Simulation summary

We ran HSE06 on hexagonal PbTlGeO₃F (space group P6̄m2) and found that its calculated electronic band gap is 3.3 eV. We ran LDA on cubic AlRuSr₂O₆ (space group Fm3̄m) (remark: not the ground state) and found that its total magnetic moment per atom is 0.2 μB/atom. We ran MACE-MPA-0 (machine-learned potential) on hexagonal IrPtBa₂Sb₂ (space group P6̄m2) and found that its incompressibility is 57 GPa. When tetragonal Zn₂Hg₃S₅ (space group I4̄m2) is calculated with r2SCAN, the E_form is -0.5 eV/atom. When tetragonal Ga₂ZnTa (space group P4/mmm) is calculated with WC, the electronic DOS in a window of about ±0.2 eV centered on the Fermi energy is 0.498 states/eV per atom. We ran PBEsol on trigonal InPd₆Y₂ (space group P3̄m1) and found that its incompressibility is 127 GPa. When monoclinic WAgP₂S₆ (space group P2/c) is calculated with rSCAN, the electronic DOS in a window of about ±0.4 eV centered on the Fermi energy is 0.145 states/eV per atom. When WGe2 (space group I4/mmm) (-2.4% biaxial strain in the (110) plane) is calculated with optB88-vdW, the V/N is 15 Å3/atom.